DFT (PBEsol) gives antifluorite Na2Se (Fm-3m) a bulk elastic modulus of 26 GPa.
MACE-MPA-0 (machine-learned potential) predicts that Pd2GeSi (Pmc21) has a bulk elastic modulus of 123 GPa.
DFT (PBEsol) gives V6PtGa (Pm-3) a bulk elastic modulus of 214 GPa.
MACE-MPA-0 (machine-learned potential) predicts that VCo2 (Immm) has a bulk elastic modulus of 216 GPa.
HSE06 hybrid DFT gives Pt4S7Te (R3m) a bulk elastic modulus of 59 GPa.
DFT (PBEsol) predicts that SnSi5Ge4 (Imm2) has a bulk elastic modulus of 76 GPa.
HSE03 gives MgMnCo2 (P4/mmm) (remark: doubtful: it relaxed to a cell whose proportions differ from the given one's by over 8%) a bulk elastic modulus of 67 GPa.
DFT (PBEsol) predicts that WRuPtPd (Pmmm) has a bulk elastic modulus of 305 GPa.
HSE06 hybrid DFT predicts that LuTaP2 (P63/mmc) has a bulk elastic modulus of 145 GPa.
PET-OMAD-S (machine-learned potential) gives LaAgPt2Zn2 (Cccm) a bulk elastic modulus of 126 GPa.
PET-OMat-S (machine-learned potential) predicts that Na2InAlSeS3 (P1) has a bulk elastic modulus of 32 GPa.
DFT (PBEsol) predicts that GaAl2BAs4 (P3m1) has a bulk elastic modulus of 79 GPa.
DFT (PBEsol) predicts that V3Ru2Ir (C2/m) has a bulk elastic modulus of 276 GPa.
DFT (PBEsol) predicts that NbVFe (Imma) has a bulk elastic modulus of 233 GPa.
DFT (PBEsol) gives HfRhBi (F-43m) a bulk elastic modulus of 141 GPa.
HSE06 hybrid DFT predicts that TiPdNiAl (F-43m) has a bulk elastic modulus of 174 GPa.
SevenNet-0 (machine-learned potential) gives Sr5S4Se (C2/m) a bulk elastic modulus of 47 GPa.
MACE-MPA-0 (machine-learned potential) gives CdPb2S3 (Immm) a bulk elastic modulus of 52 GPa.
HSE06 hybrid DFT predicts that Na2LiAu3C6 (R32) has a bulk elastic modulus of 40 GPa.
PET-MAD-S 1.6 (machine-learned potential) gives BaCa2PAs (P4mm) a bulk elastic modulus of 29 GPa.
DFT (PBEsol) predicts that K2Li4BiAs (Pmm2) has a bulk elastic modulus of 18 GPa.
EAM (force field) predicts that Ti5Ta (P-62m) (remark: doubtful: the cell is unstable against strain in DFT) has a bulk elastic modulus of 110 GPa.
r2SCAN meta-GGA predicts that Sc4As3Se (Pm-3m) has a bulk elastic modulus of 93 GPa.
HSE06 hybrid DFT gives TaPt (Pmma) a bulk elastic modulus of 268 GPa.